crystal, system, theory, remark, result
indium monoarsenide, "substitutional Zr on the In site (ZrIn), net charge +1 e", PBEsol, -, d_Zr–As (4 nearest As) 2.61 angstrom
substitutional F on the O site in amorphous In-Zn-O (In:Zn = 5:1), "charge -1, as a fluoride ion, with two electrons trapped near it, with F bonded to In at 2.25 Å, In at 2.27 Å, In at 2.28 Å, In at 2.28 Å", r2SCAN, "a learned potential made the glass; the ion has left its site, so it's more like an interstitial near a neutral vacancy; in a larger cell the conduction band may take its electrons", wavenumber of the highest harmonic normal mode of the defect in a frozen host 409 cm⁻¹; net atomic charge of that F from Bader analysis -0.81 e